Computed values

1. interstitial H near the interface of nitrided SiO2 on the polar faces of 4H-SiC, 3.5 Å into the amorphous SiO2 from interface 1, the Si face, (0001), of 4H-SiC against nitrided SiO2, bonded to 1 C at charge +1, bonded to 1 Si at charge -1: HSE (remark: one site in one model; shallow levels aren't counted; its depth differs with its charge) q(EF = E_VBM), 4H-SiC 1 e, stable charge state for EF at the 4H-SiC conduction band minimum -1 e